DFT results

| Formula | Space group | Method | Mean distance from V to its 5 nearest neighbours [Å] | Mean distance from Nb to its 5 nearest neighbours [Å] |
|---|---|---|---|---|
| monoclinic NbV$_3$O$_{10}$ | Pm | r²SCAN+D3(BJ) | 1.829 | 1.951 |